First-principles data

Ti2ZnAl3, thin (100)-oriented layer, thickness: approx. 8 Å, indexing: ordered cell; PBEsol; E_vac − E_F: 4.20 eV
V5Cu (010) surface (Cmmm, orthorhombic), film thickness 18.0 Å; MACE-MPA-0 (machine-learned potential); surface energy σ: 2.62 J/m^2